crystal & symmetry & system & method & remark & result \\
\hline
rock-salt magnesium oxide & - & vacancy–Li complex (V_O–Li_Mg), charge 0, spin 1/2, about C4v symmetry, nucleus: O with 6 Mg at 2.09 to 2.13 Å, 3.67 Å from the atom with the most spin, mean of 4 alike & PBEsol on HSE06 geometries & - & isotropic ¹⁷O hyperfine coupling a -15.9 MHz; axial ¹⁷O hyperfine coupling b (A∥ = a + 2b) -2.68 MHz; quadrupole coupling eQVzz/h of ¹⁷O -0.56 MHz; net spin on the atom (in its Voronoi cell) 0.019 electrons \\
baddeleyite-type hafnium oxide & - & H–W complex (H_i–W_Hf), charge +1, spin 1, about C1 symmetry, nucleus: H with 1 O at 0.98 Å and 1 Hf at 2.35 Å, part of the defect, 2.57 Å from the atom with the most spin & HSE06 & - & isotropic ¹H hyperfine coupling a 9.10 MHz; axial ¹H hyperfine coupling b (A∥ = a + 2b) 4.02 MHz; net spin on the atom (in its Voronoi cell) 0.017 electrons; net s spin on the atom (in its PAW sphere) 0.004 electrons \\
baddeleyite (zirconia) & - & Ca-for-Zr substitution (Ca_Zr), charge -1, spin 1/2, about C1 symmetry, nucleus: Ca with 7 O at 2.21 to 2.42 Å, part of the defect, 2.28 Å from the atom with the most spin & HSE06 & this charge is never the stable one; the isotropic part lacks core polarization & isotropic ⁴³Ca hyperfine coupling a 2.69 MHz; axial ⁴³Ca hyperfine coupling b (A∥ = a + 2b) -0.12 MHz \\
clean (0001) surface of cobalt & - & surface Co atom (bonded to 9 Co, and to O of the adsorbate; 0.1 Å above the adsorbate-free surface's top heavy atom) beside intact adsorbed H2O, coverage 1.19 per nm² & r2SCAN+rVV10 & - & shortest bond length Co-Co 2.48 Å; longest bond length Co-Co 2.49 Å; bond length Co-O (to the adsorbate) 2.17 Å \\
monoclinic gallium oxide & - & Ti–F complex (Ti_Ga–F_O), charge +1, spin 1/2, on the O site with 3 Ga at a mean 1.91 Å and the Ga site with 6 O at a mean 2.00 Å, about C1 symmetry, nucleus: O with 2 Ga at 1.83 to 1.93 Å and 1 Ti at 1.99 Å, 1.99 Å from the atom with the most spin & HSE06 & - & net p spin on the atom (in its PAW sphere) -0.001 electrons \\
diamond cubic silicon & Fd-3m & Te–Au complex (Te_Si–Au_Si), charge +1, spin 1, about C3v symmetry, nucleus: Si with 4 Si at 2.34 to 2.36 Å, 5.79 Å from the atom with the most spin, mean of 3 alike & r2SCAN on HSE06 geometries & the ground state is unsure & net spin on the atom (in its Voronoi cell) 0.021 electrons \\
elementary step CH3OH* → CH3* + OH* over Mo(110) in the presence of 4.5 preadsorbed N(CH3)2 species per nm² & - & 1.12 nm² cell & harmonic transition-state theory on rev-vdW-DF2 & this method missed its lab check on clean surfaces' barriers; the layer rearranges into a higher form than its reference, and a lower one may exist; only an estimate, as no saddle converged & log10 of the forward rate constant in s⁻¹ (200 °C) 4.8; log10 of the forward rate constant in s⁻¹ (300 °C) 6.3; log10 of the forward rate constant in s⁻¹ (400 °C) 7.3; log10 of the backward rate constant in s⁻¹ (300 °C, per site at unit coverages) -7.2; log10 of the reaction probability per collision from the gas (300 °C, if the layer doesn't block it) -7.1 \\
IGZO & - & knocked-on oxygen atom, layered, Ga/Zn-ordered structure, axes b < a < c, bonded to 3 In and 1 Zn, 182-atom cell at 0 K, kicked about 3° off [010], 43° from pointing at a bonded neighbour, on a line that passes 0.2 Å from the O atom 3.3 Å ahead & r2SCAN molecular dynamics & this method missed its lab check in oxides; may be off, as a trajectory didn't conserve energy well; may depend on the k-points and the cell's size; from the kinematics of one head-on collision with a free atom & minimum Xe ion energy to give the threshold recoil (for any lasting damage) 35.4 eV; minimum electron energy to give the threshold recoil (for any lasting damage) 91.7 keV \\
third transition state (TS3) on the pathway in which HF2⁻ attacks SiF3-OSi(OH)3 (a cluster representing SiO2) in water and cleaves its Si–O bond & - & 6 further explicit waters, etchant at 1 mol/L, associative path; at this point: H transfer & ωB97M-V/SMD//B3LYP-D4 & - & Si-O Wiberg bond order (bond to the leaving group) 0.42; intrinsic atomic orbital charge on the central Si 2.00 e; intrinsic atomic orbital charge on the leaving O -0.90 e \\
the reactant complex of the gas-phase abstraction Rh(EtCp)(chd) + CH3 → Rh(cyclo[C(CH2CH2)CHCHCHCH])(chd) + CH4 & - & doublet; chd: 1,3-cyclohexadiene & ωB97X-D3(BJ) & - & entropy at 298 K and 1 bar relative to the separated reactants -107.5 J/(mol K); total Hirshfeld charge on the first reactant's atoms 0.00 e; net spin population on the first reactant's atoms 0.03 \\
palladium silicide & P-62m & Ta diffusing by the vacancy mechanism, on Pd's site, paired with a vacancy of Pd & PBEsol on r2SCAN geometries & the same calculation in r2SCAN missed its lab check & activation energy of diffusion at a fixed vacancy concentration 1.62 eV \\
Ta substituting for Si at the (113) twin boundary in C54 TiSi2 & - & one solute atom per 0.72 nm², with a the shortest axis and c the longest & r2SCAN & not checked against measurements & segregation energy from a substitutional site in bulk TiSi2 (negative if bound) (most stable site) -2.02 eV \\
wurtzite gallium nitride & - & vacancy–Be complex (V_Ga–Be_Ga), net spin 3 μB at charge -1 and 2 μB at charge -2, in a metastable form at charge -2 & DD-r2SCAN & the spin is unsure & transition level above valence band (-1/-2) 2.03 eV; transition level below conduction band (-1/-2) 1.66 eV \\
amorphous Si46N32C26H28 (SiCN:H, [H] = 21 at.%) & - & reaction Si-N + HCl → Si-Cl + H-N of one molecule with one Si-N bond, at one 1.71 Å bond picked for a low transition state and as typical, with the attacked Si bonded to 1 H and 3 N, and the leaving N to 1 H and 2 Si at angles of 92° and 131° to the bond & rev-vdW-DF2 on r2SCAN+rVV10 geometries & the same calculation in r2SCAN+rVV10 missed its lab check on reaction energies; the glass is a bond-switching model; this glass's gap and easiest reactions may be those of defects; the attacked bond doesn't fully break & reaction energy (from the free gas and the empty glass, negative if favourable) -1.15 eV \\
amorphous In-Ga-O with In:Ga = 1:2 & - & In atom (bonded to 5 O; 3.91 Å from the defect) at interstitial H (charge +1; as a hydroxyl; nearest metals Ga at 2.4 Å, In at 2.8 Å, Ga at 2.8 Å, In at 3.0 Å and Ga at 3.1 Å) & r2SCAN & not checked against measurements; a learned potential made the glass; without the cell's charged background, about 0.2 eV higher per unit of positive charge; with the core hole its sign may differ & initial-state In 1s binding-energy shift (relative to its element's mean in the defect-free film) -0.15 eV; initial-state In 1s binding-energy shift (relative to the same atom without the defect) -0.01 eV \\
bilayer of BiTeBr (Te-Bi-Br from the bottom) on BiTeBr (Br-Bi-Te from the bottom) in AcB AcB stacking & - & sites lettered from the bottom, anions in capitals & rev-vdW-DF2 & not checked against measurements & valence band maximum relative to the vacuum above -6.201 eV; conduction band minimum relative to the vacuum above -5.090 eV \\